| Compound | Case | Theory | Remark | Result |
|---|---|---|---|---|
| the gas-phase reaction [InMe2(vinyl)]2 → 2 InMe2(vinyl) | - | a collision-limit estimate on ωB97M-V//PBE0-D3(BJ) | not checked against measurements | log10 of an upper bound on the high-pressure rate constant in s⁻¹ at 200 °C 10.3; log10 of an upper bound on the high-pressure rate constant in s⁻¹ at 300 °C 11.9; log10 of an upper bound on the high-pressure rate constant in s⁻¹ at 400 °C 13.0 |
| the gas-phase reaction GaEt → Ga + Et | - | a collision-limit estimate on PBE0-D3(BJ) | not checked against measurements | log10 of an upper bound on the high-pressure rate constant in s⁻¹ at 200 °C -8.6; log10 of an upper bound on the high-pressure rate constant in s⁻¹ at 300 °C -4.2; log10 of an upper bound on the high-pressure rate constant in s⁻¹ at 400 °C -1.1 |
| gas-phase reaction CoCp(vtms)(CO) → CoCp(vtms) + CO | vtms: vinyltrimethylsilane | a collision-limit estimate on ωB97M-V//PBE0-D3(BJ) | not checked against measurements; the functionals disagree widely | log10 of an upper bound on the high-pressure rate constant in s⁻¹ at 200 °C 11.0; log10 of an upper bound on the high-pressure rate constant in s⁻¹ at 300 °C 12.5 |
| gas-phase reaction AsCl2(OH) → AsCl2 + OH | - | a collision-limit estimate on CCSD(T)//PBE0-D3(BJ) | not checked against measurements | log10 of an upper bound on the high-pressure rate constant in s⁻¹ at 200 °C -20.7; log10 of an upper bound on the high-pressure rate constant in s⁻¹ at 300 °C -14.0; log10 of an upper bound on the high-pressure rate constant in s⁻¹ at 400 °C -9.3 |